First-principles data

Crystal, Space group, System, Functional, Remark, Result
SiO2 on the polar faces of 4H-SiC (model 2), -, C atom (bonded to 4 Si at 1.89 to 1.94 Å; 1.9 Å from the defect's centre; 1.3 Å into the 4H-SiC from the interface at the Si face (0001) of 4H-SiC) at a Si dangling bond (backed by three C) (charge 0; spin moment 1 μB; 0.8 Å into the 4H-SiC from the interface at the Si face (0001) of 4H-SiC) in a stack, HSE06 ΔSCF, atoms' shifts narrowly missed their lab check; one small model of the interface; the mean of any spin-split line, XPS binding-energy shift of C 1s from the same atom's defect-free value 0.06 eV
hexagonal lanthanum oxide, No. 164, "O monovacancy, on the O site with 4 La neighbours at a mean 2.39 Å, net spin 1 μB at charge -1 and 2 μB at charge -2, in a metastable form at charge -1", r2SCAN, one charge is never the lowest (negative U); the spin is unsure; this method missed its lab check, trap level Et − Ev (-/2-) 4.01 eV; trap depth Ec − Et (-/2-) 0.22 eV